First-principles data

| compound | space group | theory | lowest direct exciton energy (G0W0+BSE) [eV] | calculated exciton binding energy included in the optical gap [eV] |
|---|---|---|---|---|
| Ca2SeCl2 | P-3m1 | G0W0 with the Bethe-Salpeter equation (from r²SCAN) | 5.41 | 0.86 |